Formula & Symmetry & System & Theory & Remark & Result \\
\hline
Heusler ScCu2In & Fm-3m & (110) surface, 9.1 Å film & WC & - & vacuum work function 3.8 eV \\
HfZrO4 & Pmmn & neutral Zr-on-Hf antisite, 48-atom cell & DFT (PBE) & - & average outward relaxation of the first-neighbor shell around the defect 0.006 Å; largest host-atom relaxation distance 0.011 Å \\
α-Cl$_{3}$Ti & - & free-standing 2D crystal, 3 layers & PBE+D3(BJ) & - & electronic DOS in a window of about ±0.2 eV centered on the Fermi energy 0.672 states/eV per atom; spin polarisation in the vicinity of the Fermi level 99.98 %; largest local spin magnetic moment μ$_{spin}$ 0.758 μB \\
(11$\bar{2}$0)-oriented CNTiV surface & R3m, #160 & 7.3 Å film & DFT-LDA & - & electronic DOS in a window of about ±0.2 eV centered on the Fermi energy 0.547 states/eV per atom \\
Bi$_{3}$SbTe$_{6}$ & Cm, #8 & free-standing 2D crystal, 1 layer & rev-vdW-DF2 & - & ionization potential (IP) 5.4 eV \\
ZrO2 & P42/nmc & (100) surface, 9.0 Å film & DFT (r2SCAN) & - & ionization potential (IP) 5.3 eV \\
platinum nickel telluride (PtNiTe$_{2}$) & P$\bar{3}$m1, #164 & - & DFT (PBE) & - & calculated energy gap 0.0 eV \\
Lu-Re-Ni-Al compound LuReNiAl & F$\bar{4}$3m, #216 & - & MACE-MPA-0 (machine-learned potential) & - & average volume per atom 16 A^3/atom \\
CaIn2P2 & P63/mmc & (11-20) surface, 8.0 Å film & DFT (PBEsol) & - & mean nearest-neighbour distance 2.566 Å; slab thickness d between the centres of the outermost atoms 6.209 Å; smallest interatomic separation 2.452 Å \\
half-Heusler AuMgSn & - & neutral magnesium vacancy defect (VMg), 24-atom cell, from the pure elements & DFT (PBEsol) & - & energy of formation 2.0 eV \\
strontium copper sulfide (SrCu$_{2}$S$_{2}$) & I4/mmm, #139 & neutral interstitial hydrogen (H$_\text{i}$), 45-atom cell & DFT-LDA & - & net spin magnetisation per cell 0.926 μB; largest local spin magnetic moment μ$_{spin}$ 0.102 μB \\
rock-salt YAs & Fm-3m & (001) surface, 17.2 Å film & WC & doubtful: it includes the strain energy of another functional's geometry & surface energy σ 0.8 J/m² \\
ruthenium iridium silicide (RuIr$_{2}$Si$_{6}$) & P$\bar{3}$m1, #164 & neutral silicon vacancy defect (VSi) (next to 1 Ir, 3 Ru and 6 Si), 36-atom cell & DFT (r2SCAN) & - & electronic DOS in a window of about ±0.4 eV centered on the Fermi energy 0.399 states/eV per atom \\
magnesium zinc oxide (MgZn$_{3}$O$_{4}$) & Cm, #8 & (010) face, 6.5 Å film & RPBE & doubtful: it includes the strain energy of another functional's geometry & surface energy σ 1.1 J/m² \\
Ti-Mo compound Ti$_{2}$Mo$_{3}$ & C2/m, #12 & (100) face, 19.0 Å film & DFT (PBEsol) & - & mean nearest-neighbour distance 2.606 Å; slab thickness d between the centres of the outermost atoms 17.40 Å; smallest interatomic separation 2.477 Å \\
GeN$_{8}$Si$_{3}$Zr$_{2}$ & R$\bar{3}$m, #166 & - & DFT (PBEsol) & - & D$_{calc}$ 5.215 g/cm^3; mean nearest-neighbour distance 1.949 Å; lattice parameter along the a axis 5.845 Å; lattice parameter c 14.57 Å; average nearest-neighbor distance around Ge (CN = 4) 2.016 Å; average nearest-neighbor distance around Zr (CN = 4) 2.034 Å \\
GeO$_{4}$Sn & Pmmm, #47 & - & DFT (r2SCAN) & - & G$_{VRH}$ 112.1 GPa; isotropic Young's modulus in the Voigt–Reuss–Hill (VRH) scheme 287.9 GPa; ν$_{H}$ 0.284; speed of sound (longitudinal, polycrystalline) 7.544 km s⁻¹; transverse sound velocity v$_{t}$ of the polycrystalline aggregate 4.141 km s⁻¹; Debye temperature from elastic constants 621.6 K \\
PbSSnTe & R3m, #160 & lead-site gallium (GaPb), 25% Ga & revTPSS & doubtful: the moment doesn't fit the electron count, so bands are partly filled on this k-mesh & net spin magnetisation per cell 0.545 μB; largest local spin magnetic moment μ$_{spin}$ 0.128 μB \\
ε-Fe2N-type CW$_{2}$ & - & carbon-site phosphorus (PC) (site 1 of 2), 1 in 9 & PET-OMat-S (machine-learned potential) & - & substitutional energy 2.3 eV \\
palladium copper oxide (PdCu$_{2}$O$_{4}$) & C2/c, #15 & oxygen-site phosphorus (PO), 1 in 16 & DFT (PBEsol) & - & lattice parameter along the a axis 7.616 Å; b 10.21 Å; lattice parameter c 5.377 Å; avg. dopant–NN distance (3 neighbors) 2.214 Å; relative variation of the volume per atom 2.692 % \\
α-Sn & Fd-3m & (111) surface, 11.5 Å film, hydrogen-capped & DFT (PBE) & - & film thickness t between the outermost non-hydrogen atom centers 8.482 Å; shortest distance between non-H atoms 2.861 Å \\
CuSScTe & Pmm2, #25 & - & DFT (r2SCAN) & - & lattice parameter along the a axis 4.033 Å; b 4.802 Å; lattice parameter c 4.488 Å \\
sodium lutetium oxide (NaLuO$_{2}$) & I4$_{1}$/amd, #141 & (001) face, 5.0 Å film & vdW-DF-C09 & doubtful: it includes the strain energy of another functional's geometry & surface energy σ 1.2 J/m² \\
scandium indium nitride (Sc$_{2}$InN$_{3}$) & P$\bar{3}$m1, #164 & - & DFT (r2SCAN) & - & formation energy per atom -1.4 eV/atom \\